Calculated properties

ScHf3Co8 (R3m, no. 160) by r2SCAN => magnetic moment 0.67 μ_B/atom
phosphorus oxynitride (I212121, no. 24) by r2SCAN+rVV10 => magnetic moment 0.00 μ_B/atom
Mn5Fe (Cmmm, no. 65) by r2SCAN => K_0 81 GPa
La2Pd2Al (C2/c), (021) surface by r2SCAN => surface energy σ 1.04 J/m²